DFT results

CsTlMnCl4 (space group P21/m)
functional: r2SCAN+U+rVV10
mean spins with what they induce (Mn): 5 μB

Mn3GeBr8 (space group #166)
functional: r2SCAN+U+rVV10
mean spins with what they induce (Mn): 5 μB

SrNiF5 (space group #15)
functional: r2SCAN+U
mean spins with what they induce (Ni): 1 μB

HfZrFe (space group #12)
functional: r²SCAN
remark: With all its spins parallel, the crystal lies 9.4 meV per spin above this order in r2SCAN, which is far less than in the model. So its spins don't follow the model, and none of these values can be relied on
mean spins with what they induce (Fe): 0.89 μB

Na2NiSi4O10 (space group P-1)
functional: r2SCAN+U
mean spins with what they induce (Ni): 2 μB

YCrWO6 (space group #163)
functional: r2SCAN+U
mean spins with what they induce (Cr): 3 μB

MgFeAlO4 (space group #91)
functional: r2SCAN+U
mean spins with what they induce (Fe): 5 μB

Hf2TiTe4 (space group #12)
functional: r²SCAN
mean spins with what they induce (Ti): 1.51 μB

II-NaFeP2O7
functional: r2SCAN+U
mean spins with what they induce (Fe): 5 μB

FeH10C8O12 (space group #2)
functional: r2SCAN+U+rVV10
mean spins with what they induce (Fe): 4 μB

MnThSe3 (space group #63)
functional: r²SCAN
mean spins with what they induce (Mn): 4.94 μB

CuMg(SeO4)2 (space group #14)
functional: r2SCAN+U
mean spins with what they induce (Cu): 1 μB

C10H6CuN4NiS4 (space group P42/mmc)
functional: r2SCAN+rVV10
mean spins with what they induce (Cu): 1 μB

NaTl2VCl6 (space group #12)
functional: r2SCAN+U+rVV10
mean spins with what they induce (V): 2 μB

La3CrWO6S3 (space group #176)
functional: r²SCAN
mean spins with what they induce (Cr): 3 μB

La2MnGaO6 (space group P21/c)
functional: r2SCAN+U
mean spins with what they induce (Mn): 4 μB